Calculated properties

When an In atom (bonded to 6 O at 2.08 to 2.27 Å) in In-Ga-O in the amorphous phase (In:Ga at. ratio 3:1) (non-defective cell, melt-quench realization 3) is calculated with r²SCAN with semicore states (remark: such values missed their lab check, which had only other elements; a learned potential made the glass), the ¹¹⁵In C_Q is 195 MHz.

When an F atom (in F5Mo; bonded to Mo, and to Co of the surface; one of 2 alike) of the adsorbed product of the step MoF6 → MoF5* + F* on bare Co(0001) slab (surface coverage 1.19 nm⁻²) is calculated with RPBE ΔSCF on r²SCAN+rVV10 geometries (remark: not checked against measurements; the product may have lower forms), the F 1s XPS chemical shift referenced to F bonded to Mo in the free MoF$_6$ molecule after addition of the adsorbate-free surface's work function is -4.19 eV.

When the etch step (*Si)2(*SiH)Si(CH3) + H2O(g) → (*Si)2Si(CH3)(OH) + *SiH2 (H2O breaking the Si-Si dimer bond) on Si(100)-(2×1), with one H on each dimer atom (1.18 nm² cell) is calculated with RPBE//r²SCAN+rVV10 (remark: r2SCAN+rVV10 missed its lab check on barriers), the E$_a$ (from the adsorbed state) is 1.80 eV, the ΔE$_{TS}$ vs. isolated reactants is 1.86 eV, the energy barrier for the reverse reaction is 1.85 eV and the overall reaction barrier, taken as the greatest climb from any state to one after it is 1.86 eV.

We ran HISS on V_O in a-In-Ga-O (In:Ga = 1:5) (structure 4, 180 atoms per cell, E$_F$ = E$_C$, μ = ½E(O$_2$)) (remark: a learned potential made the glass; not checked against measurements; corrected for the glass's own relaxation) and found that its E$_f$ + E$_m$ (lowest formation energy, long-range migration barrier), q = +2 is 5.37 eV.

When a C atom (bonded to 2 C and N) of intact adsorbed aniline on bare a-InGaZnO$_4$ surface (surface coverage 0.86 nm⁻²) is calculated with r²SCAN+rVV10 (remark: one small patch, and a learned potential made the glass), the r(C-C) is 1.39 angstrom, the bonded C–N distance is 1.43 angstrom and the height along the surface normal, measured from the adsorbate-free slab's topmost heavy atom is 0.8 angstrom.

When a parallel bilayer of GaS on H-MoTe2 sliding from AbA BccB to AbA CaaC stacking (sites labeled bottom to top, uppercase for anions and lowercase for cations, strained to the same lattice parameter) is calculated with DFT-LDA (remark: not checked against measurements), the lattice const. is 3.498 angstrom, the Δ(V$_{vac}$,top − V$_{vac}$,bottom) is 80.4 mV, the switchable vertical polarization in 2D (half the absolute difference in areal dipole density between the two states) is 0.356 pC/m, the sliding barrier (out of AbA BccB stacking) is 25.71 meV per unit cell, the sliding barrier per area (out of AbA BccB stacking) is 2.426 meV/Å² and the sliding barrier (out of AbA CaaC stacking) is 9.16 meV per unit cell.

We ran r²SCAN with HSE06 band edges on an interstitial manganese atom (Mn$_\text{i}$) in 4H-silicon carbide (remark: a lower state may be missing; a further charge may be stable) and found that its max. stable charge state q is 2 e and its lower end of the stable charge-state range is -1 e.

When sphalerite-structure AlN:Yb (16.7 at.% of cations) (zero pressure, one Al$_{40}$Yb$_8$N$_{48}$ SQS) is calculated with r²SCAN+rVV10, the ECN(Al) is 4.0, the average bond length of Al is 1.907 angstrom, the ECN(Yb) is 4.0, the average bond length of Yb is 2.162 angstrom, the ECN(N) is 3.7 and the average bond length of N is 1.925 angstrom.

When the gas-phase reaction TiCp2(NMe2)2 → TiCp2(NMe2) + NMe2 is calculated with a collision-limit estimate on ωB97M-V//PBE0-D3(BJ) (remark: not checked against measurements), the maximum possible log10 k∞ at 200 °C, k∞ in s⁻¹ is 2.9, the maximum possible log10 k∞ at 300 °C, k∞ in s⁻¹ is 5.9 and the maximum possible log10 k∞ at 400 °C, k∞ in s⁻¹ is 8.0.

We ran r²SCAN+rVV10 on one N2 molecule in phosphosilicate glass (PSG) with P:Si = 1:8 (Si$_{32}$P$_4$O$_{74}$ model) (one amorphous cell, at its Si11P1O12 ring bottleneck, nearest atom 2.09 Å from the center in the gas-free matrix, minimum penetrant–matrix distance N–O 2.52 Å) (remark: the glass is a bond-switching model) and found that its jump distance is 8.4 angstrom, its maximum net displacement of a glass atom in the jump over the barrier is 0.1 angstrom, its E$_{TS}$ − E(shallower site) for that single hop at coarser settings is 1.11 eV and its ΔE‡ for that one hop from the deeper to the shallower site (coarser settings) is 1.15 eV.

We ran optB88-vdW//r²SCAN+rVV10 on H2 adsorbed on a full inhibitor layer of pyrrole (bound by pyrrole → C4H4N* + ½ H2; 4.0 per nm²) on Cu(111) (clean surface) (1.48 nm² supercell) (remark: r2SCAN+rVV10 missed its lab check on layers' densities and losses) and found that its energy of molecular adsorption, with negative values meaning bound is -0.09 eV.

When oxygen vacancy near the a-Al$_2$O$_3$/a-InGaZn$_4$O$_7$ interface (5.0 Å from interface 2 in a-InGaZn$_4$O$_7$, coordinated by 1 Ga, 3 In and 1 Zn) is calculated with HSE (remark: one site in one model; this method missed its lab check), the A$_{iso}$(115In) of the atom with the highest spin population, q = +1 is 4363.4 MHz.

When near-surface diffusion of atomic C into the Nb(110) slab (carbon at 1.6 atoms per nm², moving from its lowest energy minimum at depths up to 2.15 Å to its lowest at depths of 2.15 to 4.3 Å) is calculated with RPBE + harmonic transition-state theory on rescaled rev-vdW-DF2 geometries and vibrations, the log10 k (k in s⁻¹) at 200 °C is -4.6, the log10 k (k in s⁻¹) at 300 °C is -1.5 and the log10 k (k in s⁻¹) at 400 °C is 0.7.

We ran LAK on r²SCAN geometries on an H atom (neighbours Zn at 1.65 Å (which has 3 O), Zn at 1.80 Å (3 O); nearest O at 2.51 and 2.60 Å) at interstitial H (charge -1; as H on metal; nearest metals Zn at 1.6 Å, Zn at 1.8 Å, Zn at 2.6 Å, Ga at 2.9 Å and Zn at 3.2 Å) in Ga-Zn-O in the amorphous phase (Ga:Zn at. ratio 1:5) (remark: such values missed their lab check, which had only other elements; a learned potential made the glass; usually not the lowest form at this charge) and found that its ²H QCC (C_Q) is 0.076 MHz and its electric field gradient asymmetry parameter is 0.12.

When Ir(acac)(CO)$_2$ adsorbed on the Ir(211) surface (acac: acetylacetonate) is calculated with rev-vdW-DF2 (remark: this method missed its lab check), the adsorption energy (negative values indicate binding) is -4.36 eV and the formation energy ΔE$_f$ with respect to solid iridium and gaseous CH$_4$, H$_2$O and H$_2$ is 5.38 eV.

When an isolated Ru adatom on Pd(111) is calculated with transition-state theory on RPBE with PBEsol's prefactor (remark: the same calculation in r2SCAN+rVV10 missed its lab check on barriers; the slab's magnetism may be an artefact), the single-path hopping rate in the most favourable direction at 25 °C is 3.4e+10 s⁻¹ and the single-path hopping rate in the most favourable direction at 100 °C is 8e+10 s⁻¹.

We ran HSE on C on O's site in monoclinic HfO2 [P21/c] (charge +1, spin 1/2, on the O site with 3 Hf at a mean 2.08 Å, about C1 symmetry, nucleus: Hf with 6 O at 2.07 to 2.25 Å and 1 C at 2.20 Å, 2.2 Å from the atom with the most spin) (remark: the isotropic part lacks core polarization) and found that its isotropic hyperfine coupling constant of ¹⁷⁷Hf is -16.6 MHz and its ¹⁷⁷Hf dipolar HFC A$_{dip}$ (A∥ = A$_{iso}$ + 2A_dip) is 1.64 MHz.

We ran B2GP-PLYP-D3(BJ)//ωB97X-D3(BJ) on the gas-phase dissociative ionization e⁻ + i-C3F7I → CF3CICF3⁺ + F + 2 e⁻ (parent molecule: heptafluoro-2-iodopropane) (remark: this method's mean absolute error is over its lab check's limit) and found that its minimum energy thermochemically required for the reaction at 0 K is 13.52 eV.

We ran r²SCAN+rVV10 on the etch step *RuO2 + *O → RuO3(g) (the Ru is an adatom, and takes O from the terrace) on Ru(0001) with 8.9×10¹⁴ O/cm² on its terrace (1.01 nm² surface cell) and found that its Bader atomic charge of the reacting oxygen atom in the transition-state structure is -0.89 e.

When SiClF$_2$* → SiF$_2$* + Cl* on Ni/Si-terminated NiSi(111) is calculated with RPBE//rev-vdW-DF2, the activation energy (E$_a$) relative to the adsorbed reactant state is 0.40 eV.

We ran HSE on Sn atom occupying the B lattice site of a freestanding h-BN single layer (remark: such sites, shapes and spins missed their lab check) and found that its overall spin moment when the charge is +1 is 0.0 μB, its nearest-neighbour Sn–N distance in charge state +1 is 1.91 angstrom, its Bader net charge on tin in charge state +1 is 2.03 e, its overall spin moment when the charge is 0 is 1 μB, its nearest-neighbour Sn–N distance in charge state 0 is 2.00 angstrom and its Bader net charge on tin in charge state 0 is 1.62 e.

When slip by 1/3[11-20] on the (0001) plane in zirconium diboride (ZrB$_2$) [P6/mmm] (slip between atomic layers separated by 1.78 Å) is calculated with r²SCAN (remark: not checked against measurements), the unstable stacking energy, atoms relaxed laterally as well as along the fault normal is 2971 mJ/m² and the fractional slip displacement at the energy maximum, with lateral as well as normal relaxation is 0.38.

We ran r²SCAN on B$_{13}$C$_2$ [R-3m] (r2SCAN-optimized geometry) and found that its ballistic-limit conductance per cross-sectional area, current crossing the (0001) plane is 0.502 ×10¹⁵ S/m², its ballistic-limit conductance per cross-sectional area, current crossing the (10-10) plane is 0.350 ×10¹⁵ S/m², its ballistic-limit conductance per cross-sectional area, current crossing the (11-20) plane is 0.347 ×10¹⁵ S/m² and its ballistic-limit conductance per cross-sectional area, current crossing the (10-11) plane is 0.366 ×10¹⁵ S/m².

When GeIr [Pnma] (r2SCAN-relaxed structure, b < a < c) is calculated with LAK, the v$_F$ (Fermi-surface average) is 6.02 ×10⁵ m/s.